With DFT-PBEsol, we obtain for a (11-20) slab of CuPt-ordered In2SbAs [R3m, no. 160] (4.4-Å-thick slab) a VBM depth below vacuum of 4.96 eV.
With r2SCAN+D3(BJ), we obtain for a 2D slab of CdI2-type MgI2 [P-3m1, no. 164] (2L) a VBM depth below vacuum of 6.71 eV.
With DFT-PBEsol, we obtain for a film with its surfaces parallel to the (110) planes of CdSe (thickness of about 9 Å, with substitution of the outermost Se by S) a VBM depth below vacuum of 5.85 eV.
Calculations on a sheet of Sb2Te3 [R-3m] (1 layer) with DFT-HSE06 yield a VBM depth below vacuum of 5.11 eV.
With r2SCAN+D3(BJ), we obtain for a sheet of SnO2 [P63mc] (5 layers) (remark: doubtful) a VBM depth below vacuum of 8.67 eV. In the lab, SnO2 (P42/mnm) shows an ionisation energy of 8.6 eV.
With HSEsol, we obtain for a (110) slab of chalcopyrite CuGaSe2 (10.0-Å-thick slab) a VBM depth below vacuum of 5.98 eV.
With r2SCAN+D4, we obtain for the (110) surface of 3C-SiC [F-43m] (6.2 Å film, hydrogen-capped) a VBM depth below vacuum of 5.37 eV.
Calculations on a (100) slab of laurionite-type HPbOBr (7.3-Å-thick slab) with DFT-r2SCAN yield a VBM depth below vacuum of 6.76 eV.
With DFT-HSE06, we obtain for a (001) slab of trirutile CoTa2O6 (4.5-Å-thick slab) a VBM depth below vacuum of 8.80 eV.
Calculations on a sheet of AgBiPCl [R3m] (1 layer) with HSE06@PBE (remark: doubtful) yield a VBM depth below vacuum of 4.57 eV.
Calculations on the (11-20) surface of Ga2S3 [R-3] (12.4 Å film) with DFT-r2SCAN (remark: doubtful: the cells may differ in a second way, such as a distortion that only some of them made, so their differences needn't come from the stated change) yield a VBM depth below vacuum of 6.65 eV.
Calculations on a 2D slab of In3GaSe4 [Pm, no. 6] (2L) with HSEsol (remark: doubtful) yield a VBM depth below vacuum of 6.16 eV.